aqueous [Co(C6H4O2)(OH)(H2O)]⁻, distorted tetrahedral, quartet, ligand bound by 2 phenolic O; ligand, in any protonation state: catecholate
functional: B3LYP-D4/C-PCM with no outer waters
bond length from Co to the ligand's phenolic O: 1.983 Å
Co–O_OH distance: 1.909 Å
bond length R(Co–OH₂): 2.115 Å